First-principles data

Mn-for-Si substitution at the (131) twin boundary of C54-TiSi2 (solute loading 2.74 atoms nm⁻², a the shortest axis, c the longest) was studied in LDA + Landauer transport (remark: the same calculation in r2SCAN missed its lab check on pure metals' clean boundaries; what a magnetic solute adds depends strongly on the functional; may not be converged), where its excess specific resistance relative to the clean boundary equals 0.13 fΩ m², its area-specific resistance equals 2.07 fΩ m², its mean electron reflection probability equals 56.3 % and its areal Landauer conductance equals 0.2719 ×10¹⁵ S/m².